{"compound": "γ-silicon nitride", "measured": "band gap 4.8 eV (c (cubic))", "method": "HSE", "calculated band gap [eV]": 4.8}
{"compound": "tetragonal KMoPO₅Cl (100)", "space_group": "P4/nmm", "system": "film thickness 12.9 Å", "method": "r2SCAN+rVV10", "calculated band gap [eV]": 1.2}
{"compound": "orthorhombic Sr-Mg-In compound Sr₃MgIn (010)", "space_group": "Cmcm", "system": "film thickness 11.0 Å", "method": "LDA", "calculated band gap [eV]": 0.0}
{"compound": "tetragonal SrRuPF (100)", "space_group": "P4/nmm", "system": "film thickness 14.0 Å", "method": "HSE", "calculated band gap [eV]": 0.0}
{"compound": "monoclinic Sc₄N₂Se₃ (010)", "space_group": "C2/m", "system": "film thickness 5.5 Å", "method": "GGA-PBEsol", "calculated band gap [eV]": 0.5}
{"compound": "ScAuSn", "system": "(10-10) film, about 8 Å thick (on the ordered crystal's own axes), with Pd for the outermost Au", "method": "GGA-PBEsol", "calculated band gap [eV]": 0.0}
{"compound": "Ta-Ni-Al compound TaNiAl₂", "system": "slab model of the (110) surface, slab thickness of about 8 Å, indexed in the ordered cell, Al atoms nearest the surface replaced with Ge", "method": "GGA-PBEsol", "calculated band gap [eV]": 0.0}
{"compound": "tetragonal cadmium fluoride (110)", "space_group": "P4₂/mnm", "system": "film thickness 14.5 Å", "measured": "bulk CdF2 (Fm-3m): band gap 8.0 eV (approximate)", "method": "HSEsol+SOC", "calculated band gap [eV]": 4.4}
{"compound": "Sr-Co-Ga compound SrCo₂Ga₂", "system": "slab model of the (100) surface, roughly 10 Å in thickness, outermost Ga sites occupied by Sn", "method": "BEEF-vdW", "calculated band gap [eV]": 0.0}
{"compound": "tetragonal ordered Ir₃Sn₀.₅Ge₀.₅", "space_group": "I4̄2m", "method": "LDA", "calculated band gap [eV]": 0.0}
{"compound": "orthorhombic barium calcium sulfide (Ba₂CaS₃)", "space_group": "Immm", "system": "(001) surface, film thickness 13.0 Å", "method": "HSE", "calculated band gap [eV]": 3.0}
{"compound": "LiInSi2O6", "space_group": "C2/c", "system": "(001) surface, 10.1 Å film", "method": "mBEEF", "calculated band gap [eV]": 2.2}
{"compound": "InSn3Se4", "space_group": "P4/mmm", "system": "(110) surface, 14.8 Å film", "method": "LDA", "calculated band gap [eV]": 0.0}
{"compound": "tetragonal Ga₂AsBi (110)", "space_group": "I4̄2d", "system": "film thickness 14.9 Å", "method": "HSE12s+SOC", "calculated band gap [eV]": 0.6}
{"compound": "molybdenum dioxide", "system": "slab model of the (111) surface, roughly 8 Å in thickness, outermost O sites occupied by Se", "method": "HSE", "remark": "doubtful: the run may have ended in a false, metastable or unconverged electronic or spin state", "calculated band gap [eV]": 0.8}
{"compound": "SrPdSb", "space_group": "I41md", "system": "(100) surface, 6.7 Å film", "method": "LDA", "calculated band gap [eV]": 0.0}
{"compound": "rhombohedral Ba-Pt compound BaPt₃ (101̄0)", "space_group": "R3̄m", "system": "film thickness 5.2 Å", "method": "HSE", "calculated band gap [eV]": 0.0}
{"compound": "tetragonal calcium iridium platinum silicide (CaIrPtSi₂)", "space_group": "P4/nmm", "system": "(100) surface, film thickness 8.2 Å", "method": "GGA-PBEsol", "calculated band gap [eV]": 0.0}
{"compound": "tetragonal rubidium copper trichloride (100)", "space_group": "I4/mmm", "system": "film thickness 13.6 Å", "method": "r²SCAN", "calculated band gap [eV]": 0.2}
{"compound": "orthorhombic Au-Al compound Au₂Al", "space_group": "Fmmm", "measured": "Au2Al (phase not stated): band gap 0 eV (metallic, no gap)", "method": "HSE", "calculated band gap [eV]": 0.0}
{"compound": "monoclinic Ta₂Mo₃S₅Se₅", "space_group": "Cm", "system": "isolated sheet, 1 ML", "method": "HISS", "calculated band gap [eV]": 0.0}
{"compound": "cubic Hf-Ta-Mn compound HfTaMn₂", "space_group": "Fm3̄m", "method": "HSE", "calculated band gap [eV]": 0.0}
{"compound": "RhSb3S8", "space_group": "R-3m", "method": "HSEsol", "calculated band gap [eV]": 0.0}
{"compound": "monoclinic nickel tantalum sulfide (NiTa₂S₆)", "space_group": "C2/m", "method": "HSE06+D3(BJ)", "remark": "doubtful", "calculated band gap [eV]": 0.3}